Simulation summary

formula & case & theory & remark & core-level Zr 3d5/2 binding energy (from the vacuum level of the adsorbate-free surface, calibrated to one measured line) [eV] \\
\hline
hydroxyl-covered monoclinic ZrO2(-111) with a bridging OH density of 4.5 × 10¹⁴ cm⁻² & surface Zr atom (bonded to 6 O, and to S of the adsorbate; 1.3 Å below the adsorbate-free surface's top heavy atom) beside intact adsorbed BuSH, adsorbed at an areal density of 0.75/nm² & r2SCAN ΔSCF on r2SCAN+rVV10 geometries & its lab check passed, but had no case like this; its calibration, in a metal, may not carry over; at best metastable, as a reacted form is lower; a bond of the surface opens; less sure for a transition metal in a compound & 186.25 \\